compound	case	theory	remark	island binding energy per atom with respect to well-separated adatoms (> 0 if bound) [eV]	dissociation energy for loss of one atom as an isolated adatom [eV]
adsorbed palladium cluster of 4 atoms on the clean Ti-terminated TiN(111) surface	lowest-energy isomer identified, without surface reaction	r²SCAN+rVV10	this method missed its lab check; a larger cell may hold a lower, longer shape; the program warned about an electronic state; the slab's magnetism may be an artefact	0.15	0.24
Cu_3/Si(100)-(2×1) with each dimer capped by one OH and one H, all OH groups lying along one side of the row	lowest-energy isomer identified, without surface reaction	r²SCAN+rVV10	this method missed its lab check; an atom lies within the surface; includes the cost of raising sunken adatoms to the surface; rests on an intact structure that is metastable against reacting with the surface; the flat form isn't level	0.36	0.59